At the LAK level, BaCuSF in P4/nmm shows a calculated lowest direct bandgap of 2.060 eV. In experiments on it, the band gap is 3.2 eV (298 K, bulk sample, undoped).
At the GW (G0W0@PBE) level, PtHfSi in F4̄3m (-1.5% equibiaxial strain in (111)) shows a calculated lowest direct bandgap of 2.636 eV.